DFT results

[WC] RhIrP2S2 [P21, No. 4] (remark: doubtful: it includes the strain energy of another functional's geometry): formation enthalpy = -0.84 eV per atom
[HSE12s] HgZnGe2Bi4 [I-4, No. 82]: theoretical bandgap energy = 0.00 eV
[DFT-PBEsol] InTlFr2Br6 [Fm-3m, No. 225]: effective mass of electrons = 0.28 m_e
[GAM] B2NP [Pmc21, No. 26] (remark: without LO-TO splitting): highest phonon wavenumber at q = 0 (without LO–TO splitting) = 960 cm^-1
[DFT-PBEsol] Mg4CsPAs2 [P4/mmm, No. 123]: lowest zone-center optical phonon frequency (negative if imaginary) = 40.53 cm^-1
[AM05] Mo2NbTaP4 [Amm2, No. 38]: volume = 14.7 Å^3/atom
[SCAN+rVV10] Al3RhIr2 [Cmmm, No. 65], (001) biaxial strain, ε = -1%: E_strained − E_unstrained = 3.636 meV atom⁻¹, average in-plane stress (σxx + σyy)/2 (tensile > 0) = -4.218 GPa
[DFT-r2SCAN] Ga3Sc4N7 [Immm, No. 71]: volume = 10.6 Å^3/atom